{"compound": "monoclinic PdNi5", "space_group": "P2/m, no. 10", "method": "DFT (PBEsol)", "net magnetic moment μ [μ_B/atom]": 0.59}
{"compound": "wurtzite lithium chloride", "system": "(11-20)-oriented surface, 5.9 Å film", "method": "DFT (PBE)", "theoretical band gap Eg [eV]": 5.78, "experiment": "bulk LiCl (rock salt, Fm-3m): band gap = 9.4 eV (mostly low-temperature values)"}